DFT results

## D023 hafnium trialuminide
vdW-DF-cx results
volume per atom: 17 Å³ per atom